DFT results

Compound & Case & Functional & Remark & Substitutional O energy relative to the most stable O site there [eV] & Interstitial O energy relative to the most stable O site there [eV] \\
\hline
O diffusion along the coincidence interface of Mo(110) with two sheets of graphene & matched at 16:22 surface cells, rotated by 6.2°, graphene strained by -0.1% and -2.6% & r2SCAN+rVV10 & the same calculation in r2SCAN missed its lab check; an idealized interface & 0.76 & 0.00 \\
O diffusion along the Σ19 (116)[1-10] symmetric tilt grain boundary in bcc W & - & DFT (r2SCAN) & this method missed its lab check & 0.96 & 0.00 \\